* K₂MgH₄ [I4/mmm], Mgᵢ defect, in equilibrium with the host's decomposition products: r2SCAN with HSE06 band edges (remark: further charges may be stable) defect formation energy ΔHD,q (q = +2, EF = EV) -2.42 eV, defect formation energy ΔHD,q (q = +1, EF = EV) 0.44 eV, defect formation energy ΔHD,q (q = 0, EF = EV) 3.68 eV
* orthorhombic inverse perovskite Ca₃GeO [Pnma], (001) surface, 2 Ca termination above Ca, from the bulk band edges: r²SCAN (remark: The ionisation energy lies outside the usual range, so it may be wrong) CBM depth below vacuum 1.34 eV
* 2H-BaMnO₃ [P6₃/mmc], (112̄0) surface, O termination above BaMnO: r2SCAN+U atom-projected moment m of the Mn atoms closest to the surface 2.47 Bohr magnetons
* Al2S3 [I41/amd], (110) surface, ending in half a plane of Al3S6 over Al: r²SCAN computed surface electronic gap 1.87 eV
* chalcopyrite AgAlS₂, Sᵢ defect, under the most favorable growth conditions for the defect: r2SCAN with HSE06 band edges defect formation energy ΔHD,q (q = +2, EF = EV) 0.86 eV, defect formation energy ΔHD,q (q = +1, EF = EV) 1.06 eV, defect formation energy ΔHD,q (q = 0, EF = EV) 1.72 eV, defect formation energy ΔHD,q (q = -1, EF = EV) 4.29 eV, defect formation energy ΔHD,q (q = -2, EF = EV) 6.62 eV
* Mg₂Al₂S₅ [P3̄m1], Be_Al defect, under the most favorable growth conditions for the defect: r2SCAN+rVV10 with HSE06 band edges (remark: further charges may be stable) formation energy with the Fermi level at midgap -0.18 eV
* MgSnAsP [I212121], self-trapped hole: r2SCAN+rVV10 (remark: no self-trapped carrier was found) trapping energy 0.00 eV
* ordered Ba₀.₅Sr₀.₅Mg [Fm3̄m], (100) surface, half a layer of Mg termination above BaSr: r²SCAN average surface stress (fxx + fyy)/2 (positive in tension) 0.3 N/m
* periclase (MgO), B_Mg–B_Mg center: HSE trap level Et − Ev (+2/0) 3.72 eV, trap depth Ec − Et (+2/0) 2.82 eV, trap level Et − Ev (0/-1) 6.30 eV, trap depth Ec − Et (0/-1) 0.24 eV
* Co₃PtTe₈ [C2/m]: r2SCAN+rVV10 exfoliation energy per unit area 38.2 meV/Å², exfoliation energy per atom 162 meV per atom, exfoliation energy for a more favorable stacking order 38.4 meV/Å², N(EF) of the monolayer 0.49 per eV per atom, work function W of the 2D sheet 5.17 eV
* B2 SrS, (211) surface, SrS termination above SrS, from the bulk band edges: r²SCAN ionization energy 4.16 eV
* MgHg₂S₃ [Imm2], N_S defect, 2b site (0, 0.5, 0.27): HSE (remark: further charges may be stable) trap level Et − Ev (+3/+2) 0.40 eV, trap depth Ec − Et (+3/+2) 1.13 eV, trap level Et − Ev (+2/-1) 0.63 eV, trap depth Ec − Et (+2/-1) 0.91 eV
* delafossite YCuO₂ [R3̄m], Mg_Cu defect: r2SCAN with HSE06 band edges trap level Et − Ev (+1/0) 2.56 eV, trap depth Ec − Et (+1/0) 1.35 eV, trap level Et − Ev (0/-1) 2.79 eV, trap depth Ec − Et (0/-1) 1.12 eV, trap level Et − Ev (-1/-2) 3.60 eV, trap depth Ec − Et (-1/-2) 0.32 eV
* CaMn₂As₂ [P3̄m1], (101̄1) surface, Mn termination above As: r²SCAN shift of the outer Mn atoms toward the vacuum, relative to the slab midplane -0.34 angstrom
* monoclinic HfO2 [P21/c], Sc on Hf's site next to Sc on Hf's site: HSE (remark: shallow levels aren't counted) lowest stable q -2 e
* ordered GeTe₀.₅Se₀.₅ [R3m], Ga_Ge defect, 3a position with (x, y, z) = (0, 0, 0.17): HSE trap level Et − Ev (0/-1) 0.01 eV, trap depth Ec − Et (0/-1) 0.44 eV